Within ωB97M-V/SMD//B3LYP-D4 with no outer waters, aqueous [In(CH3N5)(OH)(H2O)4]²⁺ (octahedral, singlet, ligand bound by 1 ring N, protonated at ring N; ligand, in any protonation state: 5-aminotetrazolate) is found to have a Wiberg bond index (WBI) for In–N(ligand ring) of 0.38, a bond order between indium and coordinated OH⁻ from Wiberg analysis of 0.56, a WBI_min(In–OH2) of 0.28 and a WBI_max(In–OH₂) of 0.29.

aqueous-phase [In(C₂H₄N₄)(H₂O)₅]3+ (octahedral, singlet, ligand bound by 1 ring N, protonated at ring N; ligand, in any protonation state: 3-amino-1,2,4-triazole) was studied in ωB97M-V/SMD//B3LYP-D4 with no outer waters, where its Wiberg bond index (WBI) for In–N(ligand ring) equals 0.45, its WBI_min(In–OH2) equals 0.31 and its WBI_max(In–OH₂) equals 0.32.

Within ωB97M-V/SMD//B3LYP-D4 with no outer waters, aqueous-phase [In(C₂H₃N₃)(H₂O)₅]3+ (octahedral, singlet, ligand bound by 1 ring N, protonated at ring N; ligand, in any protonation state: 1,2,4-triazole) is found to have a Wiberg bond index (WBI) for In–N(ligand ring) of 0.41, a WBI_min(In–OH2) of 0.31 and a WBI_max(In–OH₂) of 0.32.